Calculated properties

DFT (PBEsol) gives Cu substituting for Ni (next to 4 Mn and 8 Ni) in MnNi6Ga (space group P4/mmm) (1 in 24) an electronic DOS in a window of about ±0.4 eV centered on the Fermi energy of 1.040 states/eV per atom, a spin polarization P close to the Fermi level of 4.61 %, a total magnetic moment per cell of 19.48 μ_B and a largest local spin magnetic moment μ$_{spin}$ of 3.057 μ_B.
DFT (r2SCAN) gives Al$_3$CuRu$_2$ (space group P4/mmm) an electronic DOS in a window of about ±0.4 eV centered on the Fermi energy of 0.345 states/eV per atom.
DFT (r2SCAN) gives a neutral C vacancy (V$_\text{C}$) (next to 6 Nb) in Nb$_3$TiC$_2$Sn$_2$ (space group P3m1) (32-atom cell) an electronic DOS in a window of about ±0.4 eV centered on the Fermi energy of 0.533 states/eV per atom.
mBEEF gives an Ir-on-Co substitution (Ir$_\text{Co}$) (6-fold site) in Co$_7$Hf$_4$Ge$_6$ (space group Im$\bar{3}$m) (1 in 14) an electronic DOS in a window of about ±0.4 eV centered on the Fermi energy of 0.477 states/eV per atom.
DFT-LDA predicts that NiMg$_{11}$Sr (space group P$\bar{1}$) has an electronic DOS in a window of about ±0.4 eV centered on the Fermi energy of 0.520 states/eV per atom.
HSEsol gives a neutral La vacancy (V$_\text{La}$) in Ag$_2$LaO$_4$ (space group I4$_1$/a) (28-atom cell) an electronic DOS in a window of about ±0.4 eV centered on the Fermi energy of 0.246 states/eV per atom.
BEEF-vdW predicts that a Nb-on-Sc substitution (Nb$_\text{Sc}$) in Pt$_2$TiScCa (space group I$\bar{4}$m2) (1 in 5) has an electronic DOS in a window of about ±0.4 eV centered on the Fermi energy of 0.758 states/eV per atom.
DFT (PBEsol) predicts that a neutral Ta vacancy (V$_\text{Ta}$) (next to 6 Ru and 8 Ta) in RuTa$_2$ (space group Cmcm) (36-atom cell) has an electronic DOS in a window of about ±0.4 eV centered on the Fermi energy of 0.669 states/eV per atom.
DFT (PBEsol) predicts that Bi substituting for Ge in Hf2GeSb (space group P63/mmc) (1 in 8) has an electronic DOS in a window of about ±0.4 eV centered on the Fermi energy of 0.465 states/eV per atom.
DFT (r2SCAN) predicts that a Nb-on-Ti substitution (Nb$_\text{Ti}$) in W$_7$Ti (space group P$\bar{4}$m2) (1 in 4) has an electronic DOS in a window of about ±0.4 eV centered on the Fermi energy of 0.588 states/eV per atom.
optPBE-vdW gives a neutral S vacancy (V$_\text{S}$) (next to 2 Sn and 1 W) in a sheet of SnW$_2$TaS$_8$ (36-atom cell) an electronic DOS in a window of about ±0.4 eV centered on the Fermi energy of 0.238 states/eV per atom.
DFT-LDA gives Zr$_4$N$_3$O (space group Cmmm) an electronic DOS in a window of about ±0.4 eV centered on the Fermi energy of 0.346 states/eV per atom.
DFT (PBEsol) predicts that a Sc-on-Hf substitution (Sc$_\text{Hf}$) in TiZr$_3$Hf$_2$N$_6$ (space group C2/m) (1 in 6) has an electronic DOS in a window of about ±0.4 eV centered on the Fermi energy of 0.357 states/eV per atom.
rev-vdW-DF2 predicts that Ta$_9$AsTe$_{17}$ (space group Cm) has an electronic DOS in a window of about ±0.4 eV centered on the Fermi energy of 0.398 states/eV per atom.
r2SCAN+SOC predicts that a neutral Bi vacancy (V$_\text{Bi}$) in Bi$_2$RuSc$_6$ (space group P$\bar{6}$2m) (27-atom cell) has an electronic DOS in a window of about ±0.4 eV centered on the Fermi energy of 0.957 states/eV per atom.
EV93 gives a Pd-on-Cu substitution (Pd$_\text{Cu}$) in CuAuRh$_2$Sc$_4$ (space group R$\bar{3}$m) (1 in 4) an electronic DOS in a window of about ±0.4 eV centered on the Fermi energy of 0.644 states/eV per atom.
hybrid DFT (HSE06) gives Ni$_2$TiTe$_3$ (space group P2$_1$/m) an electronic DOS in a window of about ±0.4 eV centered on the Fermi energy of 0.526 states/eV per atom.
rVV10 gives Ag$_{20}$Pd$_{15}$Cu (space group Cm) an electronic DOS in a window of about ±0.4 eV centered on the Fermi energy of 0.438 states/eV per atom.
DFT (PBEsol) predicts that a neutral Sr vacancy (V$_\text{Sr}$) in SnCu$_4$Sr$_2$Ge$_3$ (space group P$\bar{4}$m2) (30-atom cell) has an electronic DOS in a window of about ±0.4 eV centered on the Fermi energy of 0.443 states/eV per atom.
DFT (r2SCAN) gives a P-on-As substitution (P$_\text{As}$) in ZnPt$_5$As (space group P4/mmm) (1 in 4) an electronic DOS in a window of about ±0.4 eV centered on the Fermi energy of 0.431 states/eV per atom.
hybrid DFT (HSE06) predicts that neutral Hf on the Ga site (Hf$_\text{Ga}$) in ordered Hf$_2$In$_{0.5}$Ga$_{0.5}$ (space group P4/mcc) (24-atom cell) has an electronic DOS in a window of about ±0.4 eV centered on the Fermi energy of 0.554 states/eV per atom.
HSE12s gives Hf$_3$PTe$_3$ (space group P2$_1$/m) an electronic DOS in a window of about ±0.4 eV centered on the Fermi energy of 0.298 states/eV per atom.
hybrid DFT (HSE06) predicts that neutral Pd on the Au site (Pd$_\text{Au}$) in In$_4$AuPd (space group P4/mmm) (24-atom cell) has an electronic DOS in a window of about ±0.4 eV centered on the Fermi energy of 0.328 states/eV per atom.
DFT (PBEsol) gives neutral Cu on the Ag site (Cu$_\text{Ag}$) in Cu$_6$Ag (space group R$\bar{3}$) (28-atom cell) an electronic DOS in a window of about ±0.4 eV centered on the Fermi energy of 0.304 states/eV per atom.